Calculated properties

We ran perturbation theory (r2SCAN) on CaZn2As2 (P-3m1, #164) and found that its electronic permittivity, as AMSET was given it is 10.8.
When Zn5In2Te8 (C2) (temperature: 900, bands: hse06, carriers: electrons, doping: 19) is calculated with perturbation theory (r2SCAN), the electronic permittivity, as AMSET was given it is 8.5.
We ran perturbation theory (r2SCAN) on CuPdSbS3 (P2_12_12_1, #19) and found that its electronic permittivity, as AMSET was given it is 17.3.
We ran perturbation theory (r2SCAN) on Ag2SiSe3 (Cmc2_1, #36) and found that its electronic permittivity, as AMSET was given it is 7.5.